{"formula": "Si dangling bond (backed by three Si) with added CH3 near the interface of SiO2 on Si0.75Ge0.25(001) strained to Si", "case": "distance from interface 2 into the Si0.75Ge0.25: 0.8 Å", "xc": "HSE06", "remark": "one site in one model; the site was built around H, so may be tight; a lower structure may be missing; its depth differs with its charge; not checked against measurements", "passivation reaction energy (negative if exothermic) exchanging atoms with graphite and H2 molecules (Fermi level at mid-gap of Si0.75Ge0.25) [eV]": -1.23, "passivation energy ΔE_pass with CH4 as precursor and 1/2 H2 as by-product (negative = exothermic), EF at midgap of Si0.75Ge0.25 [eV]": 0.14}